First-principles data

crystal & symmetry & case & theory & remark & result \\
\hline
the gas-phase ion-pair formation e⁻ + RhCp(C2Me2)(CO) → RhCp(C2Me2)⁻ + CO⁺ + e⁻ & - & C2Me2: 2-butyne & ωB97M-V//ωB97X-D3(BJ) & not checked against measurements & thermodynamic threshold (T = 0 K) 14.66 eV \\
near-interfacial V_O in model 2 of an amorphous SiO$_2$/InGaZnO$_4$ bilayer, both layers amorphous & - & 1.7 Å into the amorphous SiO2 from interface 1, at a site bonded to 2 Si & DFT-HSE06 & one site in one model; shallow levels aren't counted; includes a wider rearrangement of the stack & stable defect charge at E$_F$ − E$_V$ = 0, with E$_V$ that of a-InGaZnO$_4$ 2 e; stable charge state with the Fermi level at the conduction band minimum of a-InGaZnO$_4$ 0.00 e \\
amorphous In-Ga-Zn oxide (In:Ga:Zn = 5:1:3) & - & In atom (bonded to 6 O at 2.12 to 2.38 Å), defect-free, quenched sample 1 & HSE06 on r2SCAN geometries & such values missed their lab check, which had only other elements; a learned potential made the glass; the sign means little, as η is near 1 & ¹¹⁵In NMR quadrupolar coupling parameter C_Q 155 MHz \\
substitutional Mo atom in the topmost atomic layer of the stepped Ru(10$\bar{1}$5) surface & - & - & rev-vdW-DF2 & - & vertical position of Mo above the clean surface's outermost atoms -0.01 Å; Mo displacement from the ideal lattice site 0.05 Å; Mo–Ru NN distance 2.50 Å; q$_{Bader}$(Mo) 0.57 e; maximum displacement of the host atoms 0.02 Å \\
reaction (EtCp)* → cyclo[C(CHCH3)CHCHCHCH]* + H* on Al/Co-terminated CoAl(110) & - & - & r2SCAN+rVV10//rev-vdW-DF2 & the same calculation in rev-vdW-DF2 missed its lab check; the slab's lower magnetic state isn't used & activation barrier relative to the adsorbed reactant 0.15 eV \\
hydroxylated m-HfO$_2$($\bar{1}$11) (2.3 terminal OH and 2.3 μ-OH per nm²) & - & band of the bend of OH bonded to two Hf (the 3rd highest in wavenumber of 5 such; one mode per cell) at the reacting site after the step O-H* + HfBr4 → O-HfBr3* + HBr, 1.3 nm² cell & r2SCAN+rVV10 & such values missed their lab check in r2SCAN+rVV10; the product may have lower forms & harmonic frequency ω 787 1/cm \\
amorphous In-Ga-Zn-O (In:Ga:Zn = 1:2:1) & - & metal atom (of those within 4 Å) whose 1s level changes most at an O vacancy (charge +2) & LAK ΔSCF on r2SCAN geometries & not checked against measurements; a learned potential made the glass; without the cell's charged background, about 0.2 eV higher per unit of positive charge; some sites include a lasting rearrangement of the glass & mean shift in Zn 2p core-electron binding energy (ΔCEBE) across 5 sites where the atom is zinc, measured from that element's average in the defect-free film 0.50 eV; lowest Zn 2p binding energy shift among 5 Zn sites with respect to the Zn average in the defect-free film -0.26 eV; maximum ΔE$_B$(Zn 2p) over 5 Zn-occupied sites, referenced to the mean for Zn in the defect-free film 0.95 eV \\
gas-phase reaction SiBr2I2 → SiBrI2 + Br & - & - & RPBE//PBE0-D3(BJ) & not checked against measurements & reaction enthalpy at 298 K 302.0 kJ mol⁻¹ \\
tetragonal (P42/nmc) Hf$_{0.5}$Zr$_{0.5}$O$_2$ with uncompensated O vacancies on 3.12% of the O sites & - & clamped to the polar phase's (111) plane at -2% biaxial strain, in its own lowest orientation, one quasi-random Hf16Zr16O62 cell & DFT-PBEsol & not checked against measurements; the tetragonal cell is distorted, and is tetragonal only on average; the atoms moved further after the cell was relaxed, which leaves some stress & theoretical E$_{gap}$ (counting any defect levels) 0.97 eV \\
dissociation of adsorbed SiIN(CH$_3$)$_2$ into adsorbed N(CH$_3$)$_2$ and SiI on the Si-terminated (112) surface of tetragonal WSi$_2$ & - & - & rev-vdW-DF2 & not checked against measurements & reaction energy E$_{rxn}$, non-interacting separate adsorbates -0.04 eV \\
substitutional S on the Si site at the (112)[1$\bar{1}$0] symmetric tilt grain boundary of C11b MoSi$_2$ & - & 2.44 solute atoms per nm² & DFT-r2SCAN & - & nearest-neighbour S–Si spacing (minimum) 2.13 Å; nearest-neighbour S–Mo spacing (minimum) 2.43 Å; net Bader charge of the S solute atom -1.28 e; expansion normal to the boundary relative to the clean boundary -0.03 Å \\
hexagonal MoP & No. 187 & unsupported (11$\bar{2}$0) film with a thickness of 1.78 nm, made, 11 atomic layers & RPBE on rescaled r2SCAN geometries & functionals differ widely on its moments & Fermi-level DOS per atom 0.760 states/(eV atom) \\
cubic W & No. 229 & unsupported (110) film with a thickness of 0.67 nm, made, 3 atomic layers & PBEsol on rescaled r2SCAN geometries & - & Fermi-level DOS per atom 0.921 states/(eV atom) \\
dissociative electron capture by gaseous SnF$_3$(OH) to form the SnF$_3$⁻ anion and neutral OH & - & - & PBE0-D3(BJ)//ωB97X-D3(BJ) & not checked against measurements & thermodynamic threshold (T = 0 K) -0.55 eV \\
dissociation of adsorbed CH$_3$CH$_2$CH$_2$C into CH$_3$CH$_2$CHC* and H* on Si-terminated CoSi$_2$(111) & - & - & RPBE//rev-vdW-DF2 & not checked against measurements & reaction energy E$_{rxn}$, non-interacting separate adsorbates -0.06 eV \\
Pca2₁ HfO$_2$ with 6.25% Fe on cation sites, compensated by vacancies on 1.56% of O sites & - & stress-free, one quasi-random Hf30Fe2O63 cell & DFT-HSE06 & - & average clamped static dielectric constant 21.6; ε$_{aa}$(0) at fixed strain, a being the long axis 18.5; b-axis static k value at fixed strain 22.8; static dielectric constant along the polar c axis at fixed strain 23.4 \\